GaAlP2 (R3m), (11-20) surface, 5.8 Å film by GGA-PBEsol -> ionization energy 5.6 eV
RbLiO (P6₃/mmc, no. 194), (112̄0) facet, 5.1 Å thick by HSE06@PBE -> ionization energy 3.9 eV
chalcopyrite lithium indium ditelluride, (1 1 0) facet, 11.5 Å thick by SCAN -> ionization energy 5.9 eV
orthorhombic palladium disulfide, 2D sheet, N = 2 layers by r²SCAN+rVV10 -> ionization energy 5.3 eV
1T-hafnium(IV) selenide, 2D sheet, 1 layer thick by LDA -> ionization energy 5.7 eV
rock salt rubidium chloride, (0 0 1) facet, 6.5 Å thick by GGA-PBEsol -> ionization energy 6.0 eV
low quartz (silicon(IV) oxide), (101̄0) facet, 7.2 Å thick by r²SCAN -> ionization energy 7.6 eV; vs observed: SiO2 (amorphous): ionisation energy = 9.4 eV
HgZnSe2 (P3m1), (11-20) surface, 6.2 Å film by RPBE -> ionization energy 5.6 eV